DFT results

Ni2GaSi (P63/mmc) | DFT (r2SCAN) | density 7.368 g/cm³ | mean distance to the nearest neighbour 2.351 Å | lattice constant a 3.977 Å | lattice constant c 7.083 Å | mean distance from the Si site to its 8 nearest neighbours 2.528 Å